Simulation summary

We ran PET-OMat-S (machine-learned potential) on barium silver silicide (BaAgSi) (No. 194) and found that its elastic constant C44 is 18.38 GPa, its Poisson's ratio (Hill average) is 0.323, its longitudinal speed of sound in a polycrystal is 3.503 km/s, its transverse speed of sound in a polycrystal is 1.792 km/s and its elastic Debye temperature is 195.6 K.
When intermetallic Ti2HfZn3 (No. 123) is calculated with PBEsol, the elastic constant C44 is 98.70 GPa and the Poisson's ratio (Hill average) is 0.321.
When Sn4GeSi3 (No. 160) is calculated with GFN1-xTB (tight binding), the elastic constant C44 is 13.90 GPa, the Poisson's ratio (Hill average) is 0.339, the Vickers hardness (empirical estimate) is 2.281 GPa, the longitudinal speed of sound in a polycrystal is 3.629 km/s, the transverse speed of sound in a polycrystal is 1.790 km/s and the elastic Debye temperature is 197.5 K.
We ran PET-OMat-S (machine-learned potential) on Sc2YGaN4 (R3m) and found that its elastic constant C44 is 67.31 GPa, its Poisson's ratio (Hill average) is 0.319, its longitudinal speed of sound in a polycrystal is 7.209 km/s, its transverse speed of sound in a polycrystal is 3.714 km/s and its elastic Debye temperature is 542.8 K.
When VFeBi (P63/mmc) is calculated with HSE12 (remark: doubtful: the cell isn't fully relaxed), the elastic constant C44 is 19.35 GPa and the largest spin moment on one atom is 2.970 μB.
When chalcopyrite SnCdSb2 is calculated with PBEsol, the elastic constant C44 is 24.78 GPa, the Poisson's ratio (Hill average) is 0.311, the longitudinal speed of sound in a polycrystal is 3.435 km/s, the transverse speed of sound in a polycrystal is 1.800 km/s and the elastic Debye temperature is 184.5 K.
When indium yttrium gallium silicide (In2Y6Ga3Si) (No. 107) is calculated with SevenNet-l3i5 (machine-learned potential), the elastic constant C44 is 29.80 GPa, the Poisson's ratio (Hill average) is 0.363, the longitudinal speed of sound in a polycrystal is 3.952 km/s, the transverse speed of sound in a polycrystal is 1.832 km/s and the elastic Debye temperature is 213.8 K.
We ran MACE-MPA-0 (machine-learned potential) on W2GaC (R3m) and found that its elastic constant C44 is 96.85 GPa, its Poisson's ratio (Hill average) is 0.321, its longitudinal speed of sound in a polycrystal is 4.679 km/s, its transverse speed of sound in a polycrystal is 2.405 km/s and its elastic Debye temperature is 339.9 K.
When InRu3SiGe (No. 139) is calculated with PET-OMat-S (machine-learned potential), the elastic constant C44 is 40.49 GPa, the Poisson's ratio (Hill average) is 0.346, the longitudinal speed of sound in a polycrystal is 5.291 km/s, the transverse speed of sound in a polycrystal is 2.564 km/s and the elastic Debye temperature is 351.9 K.
When calcium zinc ruthenium silicide (CaZnRuSi2) (No. 119) is calculated with MACE-MPA-0 (machine-learned potential), the elastic constant C44 is 67.39 GPa, the Poisson's ratio (Hill average) is 0.298, the longitudinal speed of sound in a polycrystal is 5.869 km/s, the transverse speed of sound in a polycrystal is 3.150 km/s and the elastic Debye temperature is 407.5 K.
When CaAl2La (Fm-3m) is calculated with LDA, the elastic constant C44 is 56.13 GPa, the Poisson's ratio (Hill average) is 0.230, the longitudinal speed of sound in a polycrystal is 4.938 km/s, the transverse speed of sound in a polycrystal is 2.925 km/s and the elastic Debye temperature is 330.7 K.
When Ga8TeSe7 (No. 156) is calculated with PET-MAD-S 1.6+D3(BJ) (machine-learned potential), the elastic constant C44 is 8.91 GPa and the Poisson's ratio (Hill average) is 0.250.